{"compound": "amorphous HfO2 with 6.7 OH per nm²", "system": "Cl atom (bonded to Sn; accepting an H bond from O; one of 3 alike) of intact adsorbed SnCl4, coverage 0.84 per nm²", "method": "PBEsol ΔSCF on r2SCAN+rVV10 geometries", "remark": "its lab check passed, but had no case like this; one small patch, and a learned potential made the glass", "Cl 2p3/2 binding energy (referenced to the vacuum level of the adsorbate-free surface, calibrated to one measured line) [eV]": 203.15}
{"compound": "surface-hydroxylated m-ZrO₂(-111) (4.5 OH_br/nm²)", "system": "Cl atom (bonded to B; accepting an H bond from O) of intact adsorbed BCl3, 0.75 nm⁻² coverage", "method": "PBEsol ΔSCF on r2SCAN+rVV10 geometries", "remark": "its lab check passed, but had no case like this; a bond of the surface opens", "Cl 2p3/2 binding energy (referenced to the vacuum level of the adsorbate-free surface, calibrated to one measured line) [eV]": 204.35}
{"compound": "OH-terminated α-cristobalite SiO₂(101) bearing 4.9 single Si–OH groups per square nanometer", "system": "Cl atom (in Cl3HOV; bonded to V; accepting 2 H bonds from O) of the adsorbed product of the step O-H* + VOCl3 → O-VCl3(OH)*, 0.61 nm⁻² coverage", "method": "r2SCAN ΔSCF on r2SCAN+rVV10 geometries", "remark": "its lab check passed, but had no case like this; the product may have lower forms", "Cl 2p3/2 binding energy (referenced to the vacuum level of the adsorbate-free surface, calibrated to one measured line) [eV]": 203.84}
{"compound": "Al₂O₃ (amorphous, bare surface)", "system": "Cl atom (bonded to B, and to Al of the surface; one of 2 alike) of intact adsorbed BCl3, 0.90 nm⁻² coverage", "method": "HSE06 ΔSCF on r2SCAN+rVV10 geometries", "remark": "its lab check passed, but had no case like this; one small patch, and a learned potential made the glass; at best metastable, as a reacted form is lower; a bond of the surface opens", "Cl 2p3/2 binding energy (referenced to the vacuum level of the adsorbate-free surface, calibrated to one measured line) [eV]": 205.54}
{"compound": "pristine Pt(111)", "system": "Cl atom (in Cl4W; bonded to W, and to Pt of the surface) of the adsorbed product of the step WCl5 → WCl4* + Cl*, 0.94 nm⁻² coverage", "method": "r2SCAN ΔSCF on r2SCAN+rVV10 geometries", "remark": "its lab check passed, but had no case like this; the program warned about the relaxation's electronic state; the product may have lower forms", "Cl 2p3/2 core-level binding energy relative to EF (calibrated against one experimental peak) [eV]": 197.77}